r²SCAN+rVV10 run on film of Au(001) on β-gallia-structured Ga2O3(100) (remark: this method failed a lab check: a work of adhesion's change between two substrates) finished: ideal work of separation (W_sep) = 0.68 J/m2, interfacial work of adhesion (bounded above by 2γ of the metal) = 0.68 J/m2, Young–Dupré contact angle = 121 degrees
r²SCAN+rVV10 run on Fm-3m NdS(100) on I-43d Th3P4(100) (remark: this method failed a lab check: work of separation) finished: separation work = 1.30 J/m2
r²SCAN+rVV10 run on CdSiAs2(110) [I-42d]/ErAuSn(110) [F-43m] interface finished: separation work = 1.54 J/m2, minimum interfacial distance = 2.56 Å, interface dipole (ID) = 0.55 eV
r²SCAN+rVV10 run on film of Cu(001) on Al2SiO5(001) (remark: this method failed a lab check: a work of adhesion's change between two substrates) finished: ideal work of separation (W_sep) = 0.89 J/m2, interfacial work of adhesion (bounded above by 2γ of the metal) = 0.89 J/m2, Young–Dupré contact angle = 124 degrees
r²SCAN+rVV10 run on ZnSe(110) [F-43m]/AlGa3N4(010) [Cm] [wurtzite (11-20)] interface finished: separation work = 0.78 J/m2, minimum interfacial distance = 1.96 Å, interface dipole (ID) = 0.20 eV
r²SCAN+rVV10 run on ScAlN2(100) [Pmc21] [wurtzite (11-20)]/MoSe2(0001) [P63/mmc] interface finished: separation work = 0.55 J/m2, minimum interfacial distance = 3.02 Å, interface dipole (ID) = -0.83 eV
r²SCAN+rVV10 run on BaCu2Se2(001) [Pnma]/InAs(110) [F-43m] interface finished: separation work = 0.97 J/m2, minimum interfacial distance = 2.33 Å, interface dipole (ID) = 0.70 eV
r²SCAN+rVV10 run on I41/a NbO2(100) on P63/mmc Al5C3N(0001) finished: separation work = 0.94 J/m2, minimum interfacial distance = 1.88 Å, interface dipole (ID) = -0.18 eV